Calculated properties

Q: What does DD-r²SCANH with spin-orbit coupling give for NaAuSe2 [P21/c]?
A: The computed energy gap is 1.66 eV.

Task: estimate the r2SCAN result for ScPtGa<sub>2</sub> [Cmcm, #63].
Answer: bulk modulus B<sub>0</sub> 130 GPa

Task: estimate the r²SCAN+rVV10 result for ordered Ta<sub>1.5</sub>Nb<sub>0.5</sub>Te [Pmma, #51].
Answer: formation energy from the elements -0.30 eV/atom

Task: estimate the r²SCAN+D3 result for YAl3C3 [P63/mmc].
Answer: net magnetization 0.00 μB per atom